rev-vdW-DF2 run on the reaction Hf(MeCp)N* → HfN* + (MeCp)* on Hf/N-terminated HfN(100) (remark: DFT didn't follow the whole path) finished: Hf-C distance in the transition state (breaking bond) = 3.77 Å, magnitude of the transition state's imaginary frequency (rigid slab) = 13 cm-1, net Bader charge on the adsorbate in the transition state = -1.09 e, zero-point correction to the forward barrier = -0.03 eV